## ZrPd6Au2(100) (space group C2/m), 16.8-Å-thick slab
HSE06 hybrid DFT results
density of states within about 0.2 eV of the Fermi level: 0.270 states/eV per atom

## TaWS3Te, Sb_Te in a sheet, substitution level 1/6
r2SCAN meta-GGA results
lattice constant a: 3.257 Å
lattice constant b: 5.835 Å
height between the outermost atoms: 3.706 Å
mean distance from the doped site to its 3 nearest neighbours: 2.909 Å
change in area per atom: 0.054 %